Calculated properties

Formula, Symmetry, System, Theory, Remark, Result
quartz (silica), #154, "complex of an oxygen vacancy and substitutional zirconium on the silicon site, charge +1, spin 1/2, about C1 symmetry, nucleus: O with 2 Si at 1.58 to 1.64 Å, 1.58 Å from the atom with the most spin", PBEsol on HSE06 geometries, this charge is never the stable one, ¹⁷O Fermi contact term -34.6 MHz; anisotropic ¹⁷O hyperfine coupling constant b (A∥ = a + 2b) -11.8 MHz; ¹⁷O quadrupole coupling constant -5.01 MHz; N↑ − N↓ in the atom's Voronoi cell 0.076 electrons
monoclinic hafnium oxide, #14, "substitutional cobalt on the hafnium site, charge -2, spin 3/2, about C1 symmetry, nucleus: O with 3 Hf at 2.09 to 2.20 Å and 1 Co at 2.27 Å, 2.27 Å from the atom with the most spin", r²SCAN on HSE06 geometries, in a test radical the isotropic part was over 25% off the all-electron value, ¹⁷O Fermi contact term -9.87 MHz; anisotropic ¹⁷O hyperfine coupling constant b (A∥ = a + 2b) -2.66 MHz